Calculated properties

calcium gallogermanate [P321], temperature: 300 by Boltzmann equation in PET-MAD, on a structure that the potential relaxed and DFT didn't -> mean phonon thermal conductivity κ_ph at 300 K from the Peierls-Boltzmann equation with a learned interatomic potential 1.32 W/(m·K), κ_ph at 300 K along the most thermally conductive direction, from the BTE using a machine learning potential (MLP) 1.75 W/(m·K), smallest eigenvalue of κ_lat (ML potential, phonon BTE, T = 300 K) 1.11 W/(m·K), MLIP-based Boltzmann-transport lattice thermal conductivity anisotropy (highest/lowest direction) at 300 K 1.59, average isotopically pure lattice thermal conductivity at 300 K (BTE, machine-learning potential) 1.34 W/(m·K), mean frequency-normalised phonon linewidth at 300 K from MLIP-based Boltzmann transport 5.57 %
iron(III) niobate [C2/m], temperature: 300, grain: 50 by Boltzmann equation in PET-OMat, on a structure that the potential relaxed and DFT didn't (remark: without scattering by spins) -> mean phonon thermal conductivity κ_ph at 300 K from the Peierls-Boltzmann equation with a learned interatomic potential 8.16 W/(m·K), κ_ph at 300 K along the most thermally conductive direction, from the BTE using a machine learning potential (MLP) 10.59 W/(m·K), smallest eigenvalue of κ_lat (ML potential, phonon BTE, T = 300 K) 6.78 W/(m·K), MLIP-based Boltzmann-transport lattice thermal conductivity anisotropy (highest/lowest direction) at 300 K 1.56, average isotopically pure lattice thermal conductivity at 300 K (BTE, machine-learning potential) 8.16 W/(m·K), aa component of the lattice thermal conductivity tensor at 300 K (phonon Boltzmann equation, ML interatomic potential) 7.08 W/(m·K)
SrNb4O10 [P1], temperature: 300 by Boltzmann equation in PET-MAD, on a structure that the potential relaxed and DFT didn't -> mean phonon thermal conductivity κ_ph at 300 K from the Peierls-Boltzmann equation with a learned interatomic potential 4.07 W/(m·K), κ_ph at 300 K along the most thermally conductive direction, from the BTE using a machine learning potential (MLP) 4.66 W/(m·K), smallest eigenvalue of κ_lat (ML potential, phonon BTE, T = 300 K) 3.08 W/(m·K), MLIP-based Boltzmann-transport lattice thermal conductivity anisotropy (highest/lowest direction) at 300 K 1.51, average isotopically pure lattice thermal conductivity at 300 K (BTE, machine-learning potential) 4.07 W/(m·K), mean frequency-normalised phonon linewidth at 300 K from MLIP-based Boltzmann transport 2.13 %
Ca2Mn3O8 [C2/m], temperature: 300 by Boltzmann equation in PET-OMat, on a structure that the potential relaxed and DFT didn't -> mean phonon thermal conductivity κ_ph at 300 K from the Peierls-Boltzmann equation with a learned interatomic potential 13.39 W/(m·K), κ_ph at 300 K along the most thermally conductive direction, from the BTE using a machine learning potential (MLP) 16.05 W/(m·K), smallest eigenvalue of κ_lat (ML potential, phonon BTE, T = 300 K) 8.99 W/(m·K), MLIP-based Boltzmann-transport lattice thermal conductivity anisotropy (highest/lowest direction) at 300 K 1.78, average isotopically pure lattice thermal conductivity at 300 K (BTE, machine-learning potential) 13.49 W/(m·K), mean frequency-normalised phonon linewidth at 300 K from MLIP-based Boltzmann transport 0.92 %
YCuSe2 [R-3m], temperature: 300, grain: 20 by Boltzmann equation in PET-MAD, on a structure that the potential relaxed and DFT didn't -> mean phonon thermal conductivity κ_ph at 300 K from the Peierls-Boltzmann equation with a learned interatomic potential 1.99 W/(m·K), κ_ph at 300 K along the most thermally conductive direction, from the BTE using a machine learning potential (MLP) 2.13 W/(m·K), smallest eigenvalue of κ_lat (ML potential, phonon BTE, T = 300 K) 1.93 W/(m·K), MLIP-based Boltzmann-transport lattice thermal conductivity anisotropy (highest/lowest direction) at 300 K 1.10, average isotopically pure lattice thermal conductivity at 300 K (BTE, machine-learning potential) 2.00 W/(m·K), mean frequency-normalised phonon linewidth at 300 K from MLIP-based Boltzmann transport 4.50 %
RuAsTe [P2_1/c], temperature: 300 by Boltzmann equation in PET-MAD, on a structure that the potential relaxed and DFT didn't -> mean phonon thermal conductivity κ_ph at 300 K from the Peierls-Boltzmann equation with a learned interatomic potential 19.67 W/(m·K), κ_ph at 300 K along the most thermally conductive direction, from the BTE using a machine learning potential (MLP) 20.35 W/(m·K), smallest eigenvalue of κ_lat (ML potential, phonon BTE, T = 300 K) 18.37 W/(m·K), MLIP-based Boltzmann-transport lattice thermal conductivity anisotropy (highest/lowest direction) at 300 K 1.11, average isotopically pure lattice thermal conductivity at 300 K (BTE, machine-learning potential) 21.28 W/(m·K), mean frequency-normalised phonon linewidth at 300 K from MLIP-based Boltzmann transport 0.25 %
kesterite-type Ag2ZnGeS4, temperature: 300 by Boltzmann equation in PET-MAD, on a structure that the potential relaxed and DFT didn't -> mean phonon thermal conductivity κ_ph at 300 K from the Peierls-Boltzmann equation with a learned interatomic potential 0.674 W/(m·K), κ_ph at 300 K along the most thermally conductive direction, from the BTE using a machine learning potential (MLP) 0.68 W/(m·K), smallest eigenvalue of κ_lat (ML potential, phonon BTE, T = 300 K) 0.67 W/(m·K), MLIP-based Boltzmann-transport lattice thermal conductivity anisotropy (highest/lowest direction) at 300 K 1.02, average isotopically pure lattice thermal conductivity at 300 K (BTE, machine-learning potential) 0.68 W/(m·K), mean frequency-normalised phonon linewidth at 300 K from MLIP-based Boltzmann transport 4.96 %
CaMnO2 [R-3m], temperature: 300 by Boltzmann equation in PET-OMat, on a structure that the potential relaxed and DFT didn't -> mean phonon thermal conductivity κ_ph at 300 K from the Peierls-Boltzmann equation with a learned interatomic potential 7.77 W/(m·K), κ_ph at 300 K along the most thermally conductive direction, from the BTE using a machine learning potential (MLP) 8.47 W/(m·K), smallest eigenvalue of κ_lat (ML potential, phonon BTE, T = 300 K) 6.38 W/(m·K), MLIP-based Boltzmann-transport lattice thermal conductivity anisotropy (highest/lowest direction) at 300 K 1.33, average isotopically pure lattice thermal conductivity at 300 K (BTE, machine-learning potential) 7.82 W/(m·K), mean frequency-normalised phonon linewidth at 300 K from MLIP-based Boltzmann transport 3.79 %